DFT results

Calculations on the reaction Ru(cymene)(chd·H)* + H2 → RuH(cymene)* + chd·H2 on amorphous HfO2 with 6.7 OH/nm² after O-H* + Ru(cymene)(chd) → O-Ru(cymene)(chd·H)* (1.19 nm² of surface per supercell) with HSE06-D3(BJ)//r2SCAN+rVV10 (remark: not checked against measurements; one patch of a glass that a learned potential made) yield an energy of the adsorbed products relative to the separated reactants of 0.91 eV, a reaction energy from the separated reactants to the separated products of 1.39 eV and a gaseous product desorption energy of 0.48 eV.
With r2SCAN+rVV10, we obtain for the reaction Mo(CO)6 → Mo(CO)5* + CO* at a full inhibitor layer of butanoic acid (bound by nPrCOOH → C4H7O2* + ½ H2; 5.6 per nm²), less one molecule per cell, on clean (100)-oriented TiN surface (1.78 nm² of surface per supercell) (remark: not checked against measurements; from a constrained structure, not a true saddle) a TS energy relative to separated reactants of 0.94 eV, a surface reaction barrier starting from the adsorbed state of 1.33 eV and a TS energy on the inhibited surface relative to that on the uninhibited surface, each at its best site of 2.02 eV.
With rev-vdW-DF2//r2SCAN+rVV10, we obtain for the reaction C9H13O3Si* + H2 → SiPh(OMe)3 + H* at a full inhibitor layer of trimethoxy(phenyl)silane (bound by SiPh(OMe)3 → SiC9H13O3* + ½ H2; 1.3 per nm²) on clean W(110) surface (1.48 nm² of surface per supercell) (remark: r2SCAN+rVV10 missed its lab check on layers' densities and losses; some of the layer's molecules broke further as it was packed) a surface reaction barrier starting from the adsorbed state of 0.50 eV, a TS energy relative to separated reactants of 0.41 eV, an energy of the adsorbed products relative to the separated reactants of -1.28 eV, a reaction energy from the separated reactants to the separated products of 2.21 eV and a gaseous product desorption energy of 3.48 eV.